Computed values

We ran r2SCAN+rVV10 on tetrakis(dimethylamido)hafnium adsorbed on a full inhibitor layer of (dimethylamino)trimethylsilane (bound by SiMe3(NMe2) → SiC3H9* + C2H6N*; 0.8 per nm²) on clean, unfunctionalized surface of amorphous HfO2 (lateral cell area: 1.19 nm²) (remark: one patch of a glass that a learned potential made) and found that its shortest nitrogen–hafnium distance, from the molecule to the surface is 2.37 angstrom, its shortest hafnium–oxygen distance, from the molecule to the surface is 2.21 angstrom, its precursor Hf height relative to the top of the undisturbed layer (highest heavy atom) is -1.4 angstrom and its Bader net charge of the adsorbate is 0.11 e.

When the reaction 2 PC6H6O3* → PC6H6O2* + PC6H5O3* + HO* at a full inhibitor layer of phenylphosphonic acid (bound by PhPO3H2 → PC6H6O3* + ½ H2; 4.5 per nm²) on pristine TiN(100) (lateral cell area: 1.78 nm²) is calculated with transition-state theory on rev-vdW-DF2//r2SCAN+rVV10 (remark: r2SCAN+rVV10 missed its lab check on layers' densities and losses; a higher saddle may lie on the way; other bonds change too; the products may lie far above their lowest places; with estimated vibrations), the lg(k_rev/s⁻¹), T = 250 °C is 9.4.